Calculated properties

ordered PtS0.5Se0.5Te (Cm, No. 8) / DFT-HSE06 / density of states within about 0.4 eV of the Fermi level 0.222 states/eV per atom
Mg2ZnCd3O6 (P1) / DFT-r2SCAN / mean distance from Cd to its 4 nearest neighbours 2.192 Å
BaYSe$_2$F (P4/mmm) / DFT (LDA) / mean electronic relative permittivity 5.835 / long-wavelength refractive index (mean over directions) 2.416 / birefringence (extraordinary less ordinary index) -0.399
InGa5PAs5 (P3m1) / DFT-PBEsol / lowest optical phonon at the zone centre (negative if imaginary) 33.53 cm⁻¹ / mean lattice thermal conductivity at 300 K 14.81 W/(m K) / lattice thermal conductivity across the c axis at 300 K 17.26 W/(m K) / mean lattice thermal conductivity at 300 K with a single isotope of each element 14.99 W/(m K)
CaHgIn$_2$F$_{10}$ (P$\bar{1}$) / SevenNet-0 (machine-learned potential) / bulk modulus 22 GPa
GeSe2 (I-42d), +3% biaxial strain in the (110) plane / r2SCAN+D3(BJ)-ATM / calculated smallest direct gap 2.195 eV [experimental value: unstrained GeSe2 (P21/c): band gap 2.5 eV (crystalline)]
AgIn2Ga (Cm) / optB88-vdW (remark: doubtful: it includes the strain energy of another functional's geometry) / formation energy 0.07 eV/atom
Ga$_3$Al$_2$P$_4$Bi (R3m) / MACE-MPA-0 (machine-learned potential) / volume 22.7 Å³/atom